Simulation summary

1. reduced-density amorphous InGaZnO₄ (ρ = 5.53 g cm⁻³), Ga atom (bonded to 5 O; 2.62 Å from the defect) at interstitial H (charge -1; as H on metal; nearest metals Ga at 1.6 Å, Zn at 2.0 Å, Ga at 2.6 Å, Zn at 3.1 Å and In at 3.2 Å): r2SCAN meta-GGA (remark: such values missed their lab check; a learned potential made the glass; usually not the lowest form at this charge) ⁷¹Ga quadrupole coupling constant (C_Q) 19.7 MHz, EFG asymmetry parameter η 0.36
2. amorphous InGaZnO_x (In/Ga/Zn molar ratio 1/3/2), Ga atom (bonded to 4 O; 3.23 Å from the defect) at interstitial H (charge -1; as H on metal; nearest metals Zn at 1.6 Å, In at 2.1 Å, Ga at 2.4 Å, Ga at 3.1 Å and Ga at 3.2 Å): r2SCAN meta-GGA (remark: such values missed their lab check; a learned potential made the glass; usually not the lowest form at this charge; includes a lasting rearrangement of the glass) ⁷¹Ga quadrupole coupling constant (C_Q) 18.6 MHz, EFG asymmetry parameter η 0.77
3. amorphous InGaZnO_x (In/Ga/Zn molar ratio 2/2/1), Ga atom (bonded to 4 O; 2.73 Å from the defect) at interstitial H (charge -1; as H on metal; nearest metals In at 1.9 Å, In at 2.0 Å, Zn at 2.5 Å, Ga at 2.7 Å and Zn at 3.1 Å): LAK on r2SCAN geometries (remark: such values missed their lab check; a learned potential made the glass; usually not the lowest form at this charge; includes a lasting rearrangement of the glass) ⁷¹Ga quadrupole coupling constant (C_Q) 16.0 MHz
4. a-Ga₂O₃, Ga atom (bonded to 4 O; 2.96 Å from the defect) at an O vacancy (charge +2; the missing O was bonded to 2 Ga; nearest metals Ga at 2.4 Å, Ga at 2.7 Å, Ga at 3.0 Å, Ga at 3.3 Å and Ga at 3.5 Å): r2SCAN meta-GGA (remark: such values missed their lab check; a learned potential made the glass) ⁷¹Ga quadrupole coupling constant (C_Q) -22.8 MHz, EFG asymmetry parameter η 0.47